{"formula": "Bi₂S₃", "case": "isolated sheet", "xc": "PBEsol+D3", "energy of formation [eV per atom]": -0.4}
{"formula": "TiMoS₄", "case": "isolated sheet", "xc": "DFT (LDA)", "energy of formation [eV per atom]": -1.1}
{"formula": "W₃TiSi₈", "sg": "Immm, #71", "xc": "PET-OMat-S (machine-learned potential)", "energy of formation [eV per atom]": -0.4}
{"formula": "SnS₂", "sg": "Imma, #74", "xc": "MACE-MPA-0 (machine-learned potential)", "remark": "doubtful: it includes the strain energy of another functional's geometry", "energy of formation [eV per atom]": -0.2, "experiment": "SnS2 (P-3m1): formation enthalpy -167 kJ/mol (298 K)"}
{"formula": "HfPtS₄", "sg": "P2/m, #10", "xc": "PET-MAD-S 1.6+D3(BJ) (machine-learned potential)", "energy of formation [eV per atom]": -1.1}
{"formula": "Ga₆O", "sg": "R3̄m, #166", "xc": "DFT (r2SCAN)", "energy of formation [eV per atom]": -0.4}
{"formula": "Pr₃Fe₄Ge₄", "sg": "I4̄2m, #121", "xc": "DFT-PBE", "energy of formation [eV per atom]": -0.4}
{"formula": "TiSiO₄", "sg": "P2, #3", "xc": "AM05", "remark": "doubtful: it includes the strain energy of another functional's geometry", "energy of formation [eV per atom]": -2.8}
{"formula": "NiCu2Al", "sg": "P2/m", "xc": "DFT (LDA)", "energy of formation [eV per atom]": -0.3}
{"formula": "β-NaFeO2-type MgSiN₂", "xc": "DFT (LDA)", "energy of formation [eV per atom]": -1.5}
{"formula": "AlBN2", "sg": "R3m", "xc": "DFT-PBE", "energy of formation [eV per atom]": -1.1}
{"formula": "ordered Ge₀.₂₅Si₀.₇₅", "sg": "C2, #5", "xc": "r²SCAN+rVV10", "remark": "doubtful: it includes the strain energy of another functional's geometry", "energy of formation [eV per atom]": 0.2}
{"formula": "MoRuSiGe", "sg": "Pmm2, #25", "xc": "DFT-PBE", "energy of formation [eV per atom]": -0.2}
{"formula": "Sm₂Fe₅Co₁₂C", "sg": "C2/m, #12", "xc": "DFT-PBE", "energy of formation [eV per atom]": -0.1}
{"formula": "defect stannite ZnIn₂Se₄", "xc": "PBEsol+D3", "energy of formation [eV per atom]": -0.6}
{"formula": "HfSiO₄", "sg": "Pmc2₁, #26", "xc": "DFT (r2SCAN)", "remark": "doubtful: it includes the strain energy of another functional's geometry", "energy of formation [eV per atom]": -3.3, "experiment": "HfSiO4 (hafnon (zircon structure), I41/amd): formation enthalpy -2050.6 kJ/mol (298 K, drop solution calorimetry)"}